DFT results

* cubic perovskite PZO: HSEsol calculated VBM–CBM gap 3.38 eV